Simulation summary

Crystal & Space group & Method & Distance to the next valence band of its spin [eV] \\
\hline
Ba2MnBr6 & P21/c & r²SCAN+U+rVV10 & 0.15 \\